DFT results

Crystal & System & Theory & Remark & Result \\
\hline
α-cristobalite SiO2(101) with 4.9 single silanols per nm² & O atom (in C2H7OSi; bonded to H and Si; accepting an H bond from O, donating an H bond to O) of the adsorbed product of the step O-SiMe2(NMe2)* + H2O → O-SiMe2(OH)* + HNMe2 (earlier: SiMe2(NMe2)2 binds at O-H and loses NMe2 as HNMe2), coverage 0.61 per nm² & HSE06 ΔSCF on r2SCAN+rVV10 geometries & its lab check passed, but had no case like this; the product may have lower forms & O 1s core-electron binding energy (CEBE) from the adsorbate-free substrate's vacuum level on a scale anchored to one measured line 538.04 eV; O 1s core-level shift with respect to the substrate line 0.09 eV \\
clean monoclinic HfO$_2$(001) slab & O atom (in ClMoO2; bonded to Mo) of reacted MoO2Cl2 (split into ClMoO2 (on Hf and O) and Cl (on Hf)), adsorbed at an areal density of 0.95/nm² & HSE06 ΔSCF on r2SCAN+rVV10 geometries & its lab check passed, but had no case like this; the surface is metastable, as it has a lower form; other products may be lower & O 1s core-electron binding energy (CEBE) from the adsorbate-free substrate's vacuum level on a scale anchored to one measured line 536.47 eV; O 1s core-level shift with respect to the substrate line 0.43 eV \\
hydroxylated α-Al$_2$O$_3$(0001) (15.3 bridging OH/nm²) & surface O atom (bonded to H and 2 Al, and to Al of the adsorbate; donating 2 H bonds to O; 0.2 Å above the adsorbate-free surface's top heavy atom) beside intact adsorbed AlEt3, adsorbed at an areal density of 0.73/nm² & r2SCAN ΔSCF on r2SCAN+rVV10 geometries & its lab check passed, but had no case like this & O 1s core-electron binding energy (CEBE) from the adsorbate-free substrate's vacuum level on a scale anchored to one measured line 536.36 eV; O 1s core-level shift with respect to the substrate line 2.12 eV; initial-state component of the O 1s binding energy shift with respect to the substrate line 1.72 eV; O 1s XPS shift due to final-state effects, measured from the substrate's own peak 0.40 eV \\